{"compound": "monoclinic Zn3PI3", "space_group": "Pm, monoclinic", "method": "r2SCAN+rVV10", "maximum electromechanical coupling coefficient k_t² [%]": 2.5, "highest longitudinal piezoelectric charge constant [pC/N]": 6.9, "piezoelectric coefficient e33 along the direction of its maximum [C/m2]": 0.31, "maximum piezoelectric voltage constant g33 [mV m/N]": 85.5, "hydrostatic piezoelectric charge coefficient [pC/N]": 4.7, "max. piezoelectric shear coefficient d_shear [pC/N]": 8.7}
{"compound": "orthorhombic Li3SrCuN2", "space_group": "Imma, orthorhombic", "system": "temperature: 300", "method": "Boltzmann equation in PET-MAD, on a structure that the potential relaxed and DFT didn't", "mean lattice thermal conductivity κL at 300 K (BTE, machine learning potential) [W/mK]": 8.73, "κL along the highest-κL direction (BTE, MLIP, 300 K) [W/mK]": 16.46, "Boltzmann-transport lattice thermal conductivity κl along the poorest-conducting direction at 300 K from a machine-learned force field [W/mK]": 2.71, "max/min LTC anisotropy at 300 K (MLIP-BTE)": 6.09, "average isotopically pure lattice thermal conductivity at 300 K (BTE, machine-learning potential) [W/mK]": 9.21, "average phonon broadening relative to mode frequency at 300 K from the BTE with a machine-learning force field [%]": 2.0}
{"compound": "rhombohedral KTa(BO3)2", "space_group": "R-3, rhombohedral", "method": "HSE", "computed smallest direct band-gap energy Eg,dir [eV]": 5.15, "bandgap calculated with spin–orbit coupling (SOC) [eV]": 5.12}
{"compound": "tetragonal TeCl4", "space_group": "P41212, tetragonal", "method": "r²SCAN", "electronic part of the relative permittivity at the r²SCAN level": 4.14}